Calculated properties

r2SCAN on HSE06 geometries predicts that Ru on the Hf site in baddeleyite-type HfO2 (charge +2, spin 1, about C1 symmetry, nucleus: Ru with 7 O at 1.85 to 2.13 Å, part of the defect and with the most spin) (remark: not checked against measurements) has a ¹⁰¹Ru quadrupole coupling constant CQ of 103 MHz.